DFT results

With PET-OMat-S (machine-learned potential), we obtain for Ge3C [#44] a volume of 18.0 Å³ per atom.

With r2SCAN, we obtain for a barium-on-sodium substitution in KNa2VO4 [#121] (1 out of 8) a lattice constant a of 5.761 Å, a lattice constant c of 7.485 Å, a mean distance from the doped site to its 4 nearest neighbours of 2.556 Å and a change in volume per atom of 4.072 %.

With r2SCAN+SOC, we obtain for a vanadium-on-tantalum substitution in Ta2RhC [#166] (1 out of 14) (remark: doubtful: it includes the strain energy of another functional's geometry) a substitution energy of 0.23 eV.

With r2SCAN+D3(BJ), we obtain for Ga4Se3S [P-6m2] a lattice constant a of 3.712 Å and a lattice constant c of 31.85 Å.

Calculations on a neutral astatine vacancy in AgAt [#216] (32-atom simulation cell, At-rich chemical potentials) with rSCAN (remark: doubtful: it includes the strain energy of another functional's geometry) yield a defect formation energy of 2.12 eV.

Calculations on the (110) TiWN surface [#109] (7.4 Å thick layer) with HSE06 yield a work function of 3.47 eV.

With r2SCAN, we obtain for the (010) WTi3O8 surface [#71] (9.8 Å thick layer) a calculated band gap of 0.00 eV.

Calculations on the (110) YScIrNi surface [#216] (4.6 Å thick layer) with HSE06 (remark: doubtful: it includes the strain energy of another functional's geometry) yield a surface energy of 1.21 J/m².

With r2SCAN, we obtain for ScCuAgAl3 [#194] an energy of formation of -0.29 eV per atom.

With RS-DDH, we obtain for a neutral scandium vacancy (site 2 of 3) in Y2Sc3InN6 [#5] (36-atom supercell) (remark: doubtful: the moment doesn't fit the electron count, so bands are partly filled on this k-mesh) a calculated widest gap near the Fermi level of 1.215 eV, a calculated gap between filled and empty levels of 0.000 eV, a net spin moment of the cell of 2 μB and a largest spin moment on one atom of 0.424 μB.

Calculations on neutral tungsten on the aluminum site in W2Mo3AlN6 [#156] (48-atom supercell, referenced to the pure elements) with PBEsol yield a defect formation energy of 2.43 eV.

Calculations on ZnGePAs [#9] with r2SCAN+D3(BJ) yield a hole mass (harmonic mean over directions) of 0.180 m_e.

Calculations on Cu2Sn3 [#194] with r2SCAN+rVV10 (remark: doubtful: it includes the strain energy of another functional's geometry) yield an energy of formation of 0.03 eV per atom.

With HSE12, we obtain for the (11-20) surface of In2CoNiSb2 [R3m] (4.3 Å film) a calculated band gap of 0.00 eV.

Calculations on Sr4RhAg [#15] with PBEsol yield a lowest optical phonon at the zone centre (negative if imaginary) of 32.09 cm⁻¹.

With r2SCAN, we obtain for YAgSSe [P21] a lattice constant a of 4.185 Å, a lattice constant b of 6.661 Å, a lattice constant c of 6.663 Å, a density of 5.505 g/cm³, a mean distance to the nearest neighbour of 2.667 Å and a β of the conventional cell of 91.05 °.

Calculations on the (11-20) RbMgCrF6 surface [#149] (5.2 Å thick layer) with PBEsol yield an electron affinity of 4.66 eV.

With HSE06, we obtain for a cobalt-on-nickel substitution in Ba6NiCu [#163] (1 out of 4) a density of states within about 0.4 eV of the Fermi level of 0.774 states/eV per atom.

Calculations on a neutral manganese vacancy (site 3 of 3) in BaMnO3 [#160] (30-atom supercell) with r2SCAN+rVV10 yield a net spin moment of the cell of 5 μB and a largest spin moment on one atom of 2.546 μB.

With r2SCAN+SOC, we obtain for the (100) SrCa2Pd2 surface [#127] (3.9 Å thick layer) (remark: doubtful) a density of states within about 0.2 eV of the Fermi level of 0.373 states/eV per atom.

Calculations on ordered GaP0.75As0.25 [#9] with MS2 yield a calculated widest gap near the Fermi level of 1.574 eV and a calculated gap between filled and empty levels of 1.574 eV. When GaP0.75As0.25 (alloy, F-43m) is measured, the band gap is 2.12 eV (300 K, indirect, single-crystal epitaxial film, optical measurement).

Calculations on the (101) surface of ThCl4 [I41/a] (11.5 Å film) with r2SCAN+SOC yield a surface energy of 0.14 J/m².

Calculations on a selenium-on-chlorine substitution in KO2Cl [#63] (1 out of 8) with PBEsol yield a calculated gap between filled and empty levels of 0.481 eV.

Calculations on a palladium-on-niobium substitution in A15 Nb3Rh (1 out of 24) with PBEsol yield a substitution energy of 0.05 eV.